Simulation summary

Calculations on Ba3CaRu2S9 (space group P-3m1) with MACE-MPA-0 (machine-learned potential) yield an arithmetic mean of the Voigt and Reuss shear moduli of 14.22 GPa, an E_VRH of 39.59 GPa, an elastic stiffness constant C11 of 81.16 GPa, an elastic stiffness constant C12 of 48.73 GPa, an elastic stiffness constant C13 of 52.53 GPa and an elastic stiffness constant C33 of 78.25 GPa.
With SevenNet-l3i5 (machine-learned potential), we obtain for Hf₄InC₂Sb (space group P6̄m2, hexagonal) an arithmetic mean of the Voigt and Reuss shear moduli of 50.62 GPa, an E_VRH of 134.2 GPa, an elastic stiffness constant C11 of 204.6 GPa, an elastic stiffness constant C12 of 95.28 GPa, an elastic stiffness constant C13 of 92.01 GPa and an elastic stiffness constant C33 of 191.2 GPa.
With PET-MAD-S 1.6 (machine-learned potential), we obtain for Al₁₃C₂ (space group R3̄m, rhombohedral) an arithmetic mean of the Voigt and Reuss shear moduli of 29.45 GPa, an E_VRH of 77.36 GPa, an elastic stiffness constant C11 of 103.5 GPa, an elastic stiffness constant C12 of 48.71 GPa, an elastic stiffness constant C13 of 45.51 GPa and an elastic stiffness constant C33 of 138.9 GPa.
Calculations on Ga₂B₂P₃Sb (space group R3m, rhombohedral) with PET-MAD-S 1.6 (machine-learned potential) yield an arithmetic mean of the Voigt and Reuss shear moduli of 69.58 GPa, an E_VRH of 169.9 GPa, an elastic stiffness constant C11 of 202.1 GPa, an elastic stiffness constant C12 of 55.68 GPa, an elastic stiffness constant C13 of 39.73 GPa and an elastic stiffness constant C33 of 240.1 GPa.